Simulation summary

crystal & space group & method & remark & ΔHf [eV atom⁻¹] \\
\hline
B2AlAsSb2 & P3m1 & DFT-PBEsol & - & 0.16 \\
NaLiTaNbO6 & R3 & DFT-PBE & doubtful: it includes the strain energy of another functional's geometry & -2.58 \\
SnBiSbTe4 & C2/m & PET-MAD-S 1.6 (machine-learned potential) & doubtful: it includes the strain energy of another functional's geometry & -0.23 \\
ordered PtZn0.5Hg0.5Si2 & P-3m1 & SevenNet-l3i5 (machine-learned potential) & - & -0.25 \\